DFT results

- ferroelectric orthorhombic HfO2, Y incorporated on the Hf sublattice next to a vacancy on the O sublattice, charge 0, spin 1/2, on the O site with 3 Hf at a mean 2.10 Å, about C1 symmetry, nucleus: O with 3 Hf at 2.02 to 2.21 Å, 4.02 Å from the atom with the most spin: r²SCAN on HSE06 geometries (remark: the electron may be partly the host's own) ¹⁷O quadrupolar coupling constant C_Q 1.65 MHz, Voronoi spin population of the atom 0.038 electrons
- α-Al2O3 (R-3c), C on O's site next to Zn on Al's site, charge +2, spin 1/2, about C1 symmetry, nucleus: O with 1 C at 1.41 Å and 2 Al at 1.88 to 1.98 Å, 1.41 Å from the atom with the most spin: r²SCAN on HSE06 geometries ¹⁷O quadrupolar coupling constant C_Q -7.98 MHz, Voronoi spin population of the atom 0.079 electrons
- MgO, S incorporated on the O sublattice, charge +3, spin 1/2, about C1 symmetry, nucleus: O with 6 Mg at 2.08 to 2.17 Å, 3.35 Å from the atom with the most spin: r²SCAN on HSE06 geometries (remark: this charge is never the stable one; the sign means little, as η is near 1) ¹⁷O quadrupolar coupling constant C_Q 0.87 MHz
- quartz (SiO2) (P3_221, No. 154), Ge incorporated on the Si sublattice next to Cu in an interstitial position, charge +2, spin 1/2, about C1 symmetry, nucleus: O with 1 Si at 1.68 Å, 1 Ge at 1.78 Å and 1 Cu at 2.16 Å, 2.16 Å from the atom with the most spin: PBEsol on HSE06 geometries (remark: the sign means little, as η is near 1) ¹⁷O quadrupolar coupling constant C_Q 5.72 MHz
- β-Ga2O3, Hg incorporated on the Ga sublattice, charge 0, spin 1/2, on the Ga site with 6 O at a mean 2.00 Å, about C1 symmetry, nucleus: O with 3 Ga at 1.87 to 2.10 Å and 1 Hg at 2.23 Å, 2.23 Å from the atom with the most spin: r²SCAN on HSE06 geometries ¹⁷O quadrupolar coupling constant C_Q -2.31 MHz, Voronoi spin population of the atom 0.140 electrons
- monoclinic ZrO2 (P21/c), Cd on Zr's site, charge -1, spin 1/2, about C1 symmetry, nucleus: O with 2 Zr at 2.10 to 2.15 Å, 1 O at 2.39 Å and 1 Cd at 2.48 Å, with the most spin: r²SCAN on HSE06 geometries (remark: this charge is never the stable one) ¹⁷O quadrupolar coupling constant C_Q -11.6 MHz, Voronoi spin population of the atom 0.646 electrons
- rutile TiO2 (P4_2/mnm, No. 136), Co incorporated on the Ti sublattice, charge +2, spin 3/2, about Cs symmetry, nucleus: O with 1 Co at 1.81 Å and 2 Ti at 2.22 to 2.24 Å, 2.57 Å from the atom with the most spin: r²SCAN on HSE06 geometries (remark: a lower, rearranged state exists) ¹⁷O quadrupolar coupling constant C_Q -7.25 MHz, Voronoi spin population of the atom 0.671 electrons
- hexagonal La2O3 (P-3m1), Al on La's site next to interstitial O, charge +1, spin 1/2, about C1 symmetry, nucleus: O with 4 La at 2.36 to 2.41 Å and 1 O at 2.71 Å, 2.71 Å from the atom with the most spin: r²SCAN on HSE06 geometries ¹⁷O quadrupolar coupling constant C_Q -0.49 MHz, Voronoi spin population of the atom 0.044 electrons
- ordered Hf0.5Zr0.5O2 (Pc, No. 7), W incorporated on the Hf sublattice next to H in an interstitial position, polar orthorhombic phase, Hf and Zr in alternate (001) planes, charge 0, spin 1/2, about C1 symmetry, nucleus: O with 1 W at 2.12 Å, 2 Zr at 2.16 to 2.30 Å and 1 Hf at 2.26 Å, 2.12 Å from the atom with the most spin: PBEsol on HSE06 geometries (remark: the sign means little, as η is near 1) ¹⁷O quadrupolar coupling constant C_Q -1.80 MHz
- InGaZnO4 (P2/m), Zn on Ga's site next to a vacancy of O, Ga and Zn ordered in rows, charge 0, spin 1/2, on the O site with 2 Ga and 2 Zn at a mean 1.99 Å, about Cs symmetry, nucleus: O with 1 Zn at 1.97 Å and 3 In at 2.17 to 2.18 Å, 1.97 Å from the atom with the most spin, mean of 2 alike: r²SCAN on HSE06 geometries (remark: this charge is never the stable one) ¹⁷O quadrupolar coupling constant C_Q -1.11 MHz, Voronoi spin population of the atom 0.039 electrons
- cubic Y2O3 (Ia-3), Zr on Y's site next to interstitial O, charge 0, spin 1/2, on the Y site with 6 O at a mean 2.28 Å, about C1 symmetry, nucleus: O with 1 Zr at 2.15 Å and 3 Y at 2.22 to 2.34 Å, 2.51 Å from the atom with the most spin: r²SCAN on HSE06 geometries (remark: this charge is never the stable one) ¹⁷O quadrupolar coupling constant C_Q -1.77 MHz, Voronoi spin population of the atom 0.023 electrons
- zircon (ZrSiO4), P incorporated on the Si sublattice next to a vacancy on the Zr sublattice, charge 0, spin 1/2, about C1 symmetry, nucleus: O with 1 Si at 1.70 Å and 1 Zr at 2.38 Å, with the most spin: r²SCAN on HSE06 geometries (remark: this charge is never the stable one) ¹⁷O quadrupolar coupling constant C_Q -13.7 MHz, Voronoi spin population of the atom 0.824 electrons